DFT results

monolayer SnSiSSe in the SnS structure (Si, Se above, Sn, S below) (uniform P reversal, clamped lattice) was studied in PBEsol (remark: not checked against measurements), where its energy barrier for polarization reversal equals 55.84 meV per 4-atom cell.
single-layer SnTe with the SnS-type structure (at +2% strain along the zigzag axis with the other axis held, uniform polarization reversal at fixed lattice) was studied in r2SCAN (remark: not checked against measurements), where its energy barrier for polarization reversal equals 21.08 meV per 4-atom cell.
monolayer PbGeSSe in the SnS structure (Ge, S above, Pb, Se below) (uniform P reversal, clamped lattice) was studied in r2SCAN (remark: not checked against measurements), where its energy barrier for polarization reversal equals 402.53 meV per 4-atom cell.
monolayer PbSnSSe in the SnS structure (Sn, S above, Pb, Se below) (uniform P reversal, clamped lattice) was studied in r2SCAN (remark: not checked against measurements), where its energy barrier for polarization reversal equals 87.42 meV per 4-atom cell.
Within r2SCAN+rVV10, Janus monolayer PbSnS2 of SnS type with Sn–S in the top sublayer and Pb–S in the bottom sublayer (uniform P reversal, clamped lattice) (remark: not checked against measurements) is found to have an energy barrier for polarization reversal of 23.63 meV per 4-atom cell.